hybrid DFT (HSE06) gives interstitial Y in diamond cubic Si (space group Fd-3m) (in its lowest form at each charge) an isotropic principal value of the elastic dipole (positive if it expands the crystal) (charge +3, Fermi level at the valence band top) of 17.0 eV.

PBEsol ΔSCF on r²SCAN+rVV10 geometries predicts that a C atom (bonded to H, N and 2 C; one of 2 alike) of intact adsorbed SiH3(NiPr2) on clean (100) surface of MgO (adsorbate coverage of 0.71 per nm²) (remark: its lab check passed, but had no case like this) has a core-level C 1s binding energy (from the vacuum level of the adsorbate-free surface, calibrated to one measured line) of 289.88 eV.

PBEsol on r²SCAN+rVV10 geometries gives a t-ZrO2 (112) slab in vacuum (P42/nmc, 8 cation layers) (clean surfaces, biaxial strain ε = -3%, indices of the 3.6 × 3.6 × 5.2 Å bulk cell) (remark: not checked against measurements) an energy of the equally strained crystal that it was cut from relative to the bulk monoclinic (P21/c) phase without strain of 127.3 meV per cation.

B2GP-PLYP-D3(BJ)//ωB97X-D3(BJ) predicts that the gas-phase dissociative ionization e⁻ + CMe2 → CMe + CH3⁺ + 2 e⁻ (remark: not checked against measurements; a ground state's spin is unsure) has a thermochemical threshold energy at 0 K of 13.20 eV.

scalar-relativistic ωB97M-V gives an isolated system of one neutral copper atom and one neutral bismuth atom (spin treatment: unrestricted, state: lowest found) (remark: unlike r2SCAN's) a net number of unpaired spins (0.35 Å apart) of 4 and a net number of unpaired spins (1.1 Å apart) of 0.00.

transition-state theory on r²SCAN+rVV10 gives the reaction O-H* + MoOF4 → O-MoF4(OH)* on a-SiO2 with an OH site density of 4.1 sites/nm² (supercell area 1.45 nm², p_gas = 10 Pa) (remark: this method missed its lab check on sticking probabilities; one patch of a glass that a learned potential made; the slab has a lower form; with estimated vibrations) a log10 of the prefactor of the reaction from the adsorbed state in s⁻¹ (250 °C) of 12.5 and a log10 of the rate constant of the reaction from the adsorbed state in s⁻¹ (250 °C) of 6.5.

r²SCAN+rVV10 gives polar orthorhombic (Pca21) ZrO2 with Ba on 3.12% of the cation sites and compensating vacancies on 1.56% of the O sites ((001) film at -1% biaxial strain, one quasi-random Zr31BaO63 cell) a mean Bader charge of Ba of 1.53 e, a mean Bader charge of Zr of 2.68 e and a mean Bader charge of O of -1.34 e.

ωB97M-V//ωB97X-D3(BJ) predicts that the dissociation of an isolated CF3O molecule into CF3 and O⁻ upon capture of a free electron (parent molecule: trifluoromethoxy radical) (remark: not checked against measurements) has a thermochemical threshold energy at 0 K of 2.82 eV.

LC-ωPBE-D3(BJ)/SMD//B3LYP-D4 gives the splitting of the silicon–bromine bond of Si(SiH3)3–Br (a cluster mimicking silicon etched with a halogen) by solvent water with assistance from NH3 (3 additional explicit water molecules, 1 M etchant, direct pathway without adduct formation) (remark: this method missed its lab check; rough, as its top isn't a saddle) a Gibbs energy barrier at 25 °C (largest rise from the reactants or any minimum reached first) of 30.8 kJ/mol and a log10 of the Eyring rate per bond in s⁻¹ (25 °C, 1 mol/L of etchant) of 7.4.

transition-state theory on optB88-vdW//r²SCAN+rVV10 gives tris(dimethylamino)silane adsorbed on a full inhibitor layer of butanethiol (bound by BuSH → C4H9* + S* + ½ H2; 2.7 per nm²) on clean (110) facet of W (1.48 nm² of surface per supercell) (remark: not checked against measurements; with estimated vibrations) a Arrhenius activation energy of molecular desorption (250 °C) of 0.98 eV, a log10 of the rate constant of molecular desorption in s⁻¹ (150 °C) of 6.6, a log10 of the rate constant of molecular desorption in s⁻¹ (250 °C) of 8.9 and a log10 of the rate constant of molecular desorption in s⁻¹ (350 °C) of 10.4.

rev-vdW-DF2 gives a subsurface O interstitial in CoAl(110) (Al/Co termination) (least strongly bound atom of the O adlayer (10.3 nm⁻², 7 per cell), lowest-energy site at a depth of up to 2.15 Å, other adatoms remaining on the surface) (remark: metastable, as a structure with another adatom moved lies lower) a vibrational frequency of O in the fixed host (lowest of three modes) of 385 cm⁻¹, a vibrational frequency of O in the fixed host (middle of three modes) of 434 cm⁻¹ and a vibrational frequency of O in the fixed host (highest of three modes) of 652 cm⁻¹.

r²SCAN+rVV10//rev-vdW-DF2 gives a layer of adsorbed I atoms on Si/Ti-terminated C54 TiSi2(131) (lattice parameters a < b < c) (slab area 1.11 × 10⁻¹⁴ cm² per cell) (remark: not checked against measurements) a mean formation energy per adsorbate (0.9 per nm², against I2(g)) of -2.20 eV, a mean formation energy per adsorbate (1.8 per nm², against I2(g)) of -2.18 eV, a mean formation energy per adsorbate (2.7 per nm², against I2(g)) of -2.17 eV, a mean formation energy per adsorbate (3.6 per nm², against I2(g)) of -2.11 eV, a mean formation energy per adsorbate (4.5 per nm², against I2(g)) of -2.08 eV and a mean formation energy per adsorbate (5.4 per nm², against I2(g)) of -2.06 eV.

LAK predicts that LaNi4B (space group P6/mmm) (r2SCAN structure) has a ballistic conductance per area (across the (0001) plane) of 0.658 ×10¹⁵ S/m², a ballistic conductance per area (across the (10-10) plane) of 0.296 ×10¹⁵ S/m², a ballistic conductance per area (across the (11-20) plane) of 0.296 ×10¹⁵ S/m² and a ballistic conductance per area (across the (10-11) plane) of 0.445 ×10¹⁵ S/m².

harmonic transition-state theory on r²SCAN+rVV10//rev-vdW-DF2 gives *HCN → *CN + *H on NiSi2(111) (Si-terminated) (remark: the same calculation in rev-vdW-DF2 missed its lab check on barriers) a log10 of the forward rate constant in s⁻¹ (200 °C) of 7.0, a log10 of the forward rate constant in s⁻¹ (300 °C) of 8.2, a log10 of the forward rate constant in s⁻¹ (400 °C) of 9.1, a log10 of the backward rate constant in s⁻¹ (300 °C, per site at unit coverages) of 3.7 and a log10 of the reaction probability per collision from the gas (300 °C) of -1.3.

HSE06 on r²SCAN geometries gives an O atom (bonded to 1 In, 1 Ga and 1 Zn; to 2 In, 1 Ga and 1 Zn without the defect; 3.00 Å from the defect) at an O vacancy (charge +2; the missing O was bonded to 3 In and 1 Ga; nearest metals In at 2.2 Å, Ga at 2.2 Å, In at 2.4 Å, In at 2.9 Å and Zn at 3.5 Å) in non-crystalline InGaZnO4 (remark: such values missed their lab check; a learned potential made the glass) a quadrupole coupling C_Q of ¹⁷O of 5.33 MHz.

PBEsol ΔSCF on r²SCAN+rVV10 geometries gives an N atom (in N2, which has no bond to the surface; bonded to N; accepting an H bond from O; one of 2 alike) of reacted N2O (split into N2 (with no bond to the surface) and O (on Ti)) on (111)-oriented TiN with O on every N site of the next growth layer and H attached to one of every three such O atoms (adsorbate coverage of 1.08 per nm²) (remark: its lab check passed, but had no case like this; an idealized termination; other products may be lower; a charge-transfer final state, so the main line may lie higher) a core-level N 1s binding energy (from the Fermi level, calibrated to one measured line) of 400.64 eV and a core-level N 1s binding-energy shift (relative to the substrate's own line) of 3.20 eV.

r²SCAN-D4//ωB97X-D3(BJ) gives electron-impact cracking of CF3Br gas to CF2Br⁺ + F + 2e⁻ a thermochemical threshold energy at 0 K of 13.48 eV.

scalar-relativistic LDA predicts that an isolated pair of neutral N and Tl atoms (lowest electronic state found, relative to the separate atoms) (remark: not checked against measurements) has an interaction energy (0.5 Å apart) of 896.8 eV, an interaction energy (0.6 Å apart) of 497.4 eV and an interaction energy (0.7 Å apart) of 284.9 eV.

HSE06 (partly with r²SCAN force constants) + T-matrix and Boltzmann transport predicts that interstitial Cu in wurtzite GaN (space group P63mc) (charge +1, no free-carrier scattering, averaged over directions) (remark: the same calculation in r2SCAN missed its lab check on dopants that give free carriers; the defect's scattering is probably a little low) has a lattice thermal conductivity at 300 K (1e17 defects/cm³) of 238 W/(m K), a lattice thermal conductivity at 300 K (1e18 defects/cm³) of 233 W/(m K), a lattice thermal conductivity at 300 K (1e19 defects/cm³) of 200 W/(m K), a lattice thermal conductivity at 300 K (1e20 defects/cm³) of 112 W/(m K) and a lattice thermal conductivity at 300 K (1e21 defects/cm³) of 44.7 W/(m K).

PW6B95-D3(BJ)//ωB97X-D3(BJ) predicts that the vapor-phase abstraction reaction of PtCl2(CO)2 with hydrogen atoms producing PtCl(CO)2 and HCl (remark: the same calculation in ωB97M-V missed its lab check on activation energies; strong spin-orbit coupling is left out) has an activation enthalpy at 298 K (from separated reactants, doublet path) of -51.6 kJ/mol.

scalar-relativistic r²SCAN predicts that an isolated pair of neutral Si and Ni atoms (lowest electronic state found, spin-unrestricted) has an expectation value of S² (0.2 Å apart) of 0.00, an expectation value of S² (0.25 Å apart) of 2.01, an expectation value of S² (0.3 Å apart) of 2.01, an expectation value of S² (0.35 Å apart) of 2.01, an expectation value of S² (0.4 Å apart) of 2.00 and an expectation value of S² (0.45 Å apart) of 2.01.

transition-state theory on rev-vdW-DF2//r²SCAN+rVV10 gives the reaction MoOCl4 → MoOCl3* + Cl* at a full inhibitor layer of butanal (bound by butanal → C4H7O* + ½ H2; 5.9 per nm²), less one molecule per cell, on clean (110) facet of Mo (supercell area 1.54 nm², p_gas = 10 Pa) (remark: not checked against measurements; a product has no bond to the surface, and might desorb; from a constrained structure, not a true saddle; the adsorbed precursor is ionized, so this holds only at about one per cell; the product can fall back, so it assumes a further step that takes 1 s; the rate leaves out the wait in a deeper state, so may be far too fast; the top may be a constrained point on the way into the layer; with estimated vibrations) a log10 of the net rate per site in s⁻¹, ignoring competing reactions (250 °C) of -1.7, a log10 of the net rate per site in s⁻¹, ignoring competing reactions (400 °C) of -3.4 and a log10 of the net rate per site in s⁻¹, ignoring competing reactions (550 °C) of -5.2.

transition-state theory on r²SCAN+rVV10 gives the reaction O-H* + MoO2Cl2 → O-MoO2Cl* + HCl at a full inhibitor layer of tris(dimethylamino)(methyl)silane (bound by SiMe(NMe2)3 + H* → SiC5H15N2* + C2H7N; 1.8 per nm²), less one molecule per cell, on a-Al2O3 with an OH site density of 7.2 sites/nm² (supercell area 1.11 nm², p_gas = 10 Pa) (remark: not checked against measurements; one patch of a glass that a learned potential made; other bonds change too; the slab has a lower form; with estimated vibrations) a log10 of the net rate per site in s⁻¹, ignoring competing reactions (250 °C) of 4.2, a log10 of the net rate per site in s⁻¹, ignoring competing reactions (400 °C) of 4.2 and a log10 of the net rate per site in s⁻¹, ignoring competing reactions (550 °C) of 4.1.

r²SCAN on HSE06 geometries gives an Ag_Zn center in wurtzite ZnO (space group P63mc) (+1 charge state, spin-1, near-Cs symmetry) a net spin on all the Ag atoms of 0.54 electrons, a net spin on all the O atoms of 1.33 electrons and a net spin on all the Zn atoms of 0.14 electrons.

DFT (r2SCAN) gives an O atom (bonded to 2 In and 1 Zn; to 3 In and 1 Zn without the defect; 2.57 Å from the defect) at an O vacancy holding one H (charge -1; as H on metal; the missing O was bonded to 2 In and 1 Ga; nearest metals Ga at 1.9 Å, In at 2.2 Å, In at 2.5 Å, In at 3.5 Å and In at 3.7 Å) in amorphous In-Ga-Zn-O (In:Ga:Zn = 3:1:1) (remark: not checked against measurements; a learned potential made the glass; it may ionize in a larger cell; metals trap two of the electrons, and in HSE06 such forms are almost never as stable as charge +1; without the cell's charged background, about 0.2 eV higher per unit of positive charge; with the core hole its sign may differ) an initial-state O 1s binding-energy shift (relative to its element's mean in the defect-free film) of -0.62 eV and an initial-state O 1s binding-energy shift (relative to the same atom without the defect) of -0.21 eV.

DFT (LDA) predicts that perovskite NaTaO3 ((001) film at +1% biaxial strain, space group P21/m, pseudocubic axes a ≤ b) (remark: the same calculation in r2SCAN+rVV10 missed its lab check; r2SCAN+rVV10 missed a lab check of how strain shifts anatase's soft mode; the soft mode is very sensitive to the pseudopotentials) has a soft-mode frequency along a of 83 cm-1, a soft-mode frequency along b of 65 cm-1, a soft-mode frequency along c of 108 cm-1, a soft-mode share of the ionic permittivity along a of 0.87, a soft-mode share of the ionic permittivity along b of 0.91 and a soft-mode share of the ionic permittivity along c of 0.48.

LDA on r²SCAN+rVV10 geometries gives a shorted capacitor of polar (Pca21) Hf0.5Zr0.5O2 (111) between Ru(0001) electrodes (6 cation planes thick, ordered alloy, hcp Ru strained to fit the film, abrupt single-domain model, polarization counted from cubic fluorite, with 1/2 O removed and 1/2 N added for each outermost cation at its top interface, polarized toward the top interface) (remark: not checked against measurements) an out-of-plane electric field in the film (negative if it opposes the polarization) of -0.8 MV/cm.

rev-vdW-DF2//r²SCAN+rVV10 predicts that the reaction Hf* + 4 F* + 2 HNMe2(g) → Hf vacancy + HfF2(NMe2)2(g) + 2 HF(g) at a top Hf atom (originally bonded to 5 F and 1 O) on amorphous HfO2 with 6.7 F/nm² (periodic surface cell, 1.19 nm² in area) (remark: r2SCAN+rVV10 missed its lab check on which materials etch; one patch of a glass that a learned potential made; the surface is metastable, as it has a lower form) has an overall reaction energy per atom removed of 5.57 eV.

scalar-relativistic ωB97M-V gives an isolated system of one neutral scandium atom and one neutral selenium atom (spin treatment: unrestricted, state: lowest found) (remark: unlike r2SCAN's) a net number of unpaired spins (1.2 Å apart) of 1, a net number of unpaired spins (1.3 Å apart) of 1 and a net number of unpaired spins (1.4 Å apart) of 1.

r²SCAN+rVV10 predicts that the reaction HfCp(OMe)3 → Hf(C5H5)(OMe)2* + OMe* (HfCp(OMe)3 = (cyclopentadienyl)trimethoxohafnium) on native oxide of Co metal (wurtzite CoO(0001) model, 5.7 bridging OH groups per nm²) (1.40 nm² of surface per supercell) (remark: this method missed its lab check on barriers; includes a rearrangement of the surface; other bonds change too; the saddle may be that of another motion) has an activation barrier (from the adsorbed state) of 0.50 eV.

ωB97M-V//ωB97X-D3(BJ) gives the gas-phase dissociation ZrF4(thf) → ZrF3(thf) + F (thf: tetrahydrofuran) (remark: not checked against measurements) a bond dissociation energy at 0 K of 6.77 eV.

LAK + Boltzmann transport predicts that hcp Ru(0001) with an ordered adlayer of one O atom per primitive surface cell (primitive surface unit cell) (remark: the same calculation in r2SCAN missed its lab check; the layer's order was imposed; the layer has no moiré or disorder to scatter from) has a diffuseness 1 - p of electron scattering (share of drift momentum lost, 0 if specular) of 0.031 and an added resistivity times thickness per surface of a thick film of 0.22 μΩ cm nm.